Simulation summary

| formula | system | theory | min. Hf-O bond distance [Å] | maximum bond distance r_max(Hf–O) [Å] | bond length d(Hf-H) [Å] | interatomic distance of the Hf-C bond (substrate to adsorbate) [Å] |
|---|---|---|---|---|---|---|
| clean monoclinic HfO2(-111) slab | surface Hf atom (bonded to 6 O and H, and to C of the adsorbate; 1.5 Å below the adsorbate-free surface's top heavy atom) beside intact adsorbed HfCp(NMe2)3, 0.76 nm⁻² coverage | r2SCAN+rVV10 | 2.06 | 2.15 | 2.29 | 2.79 |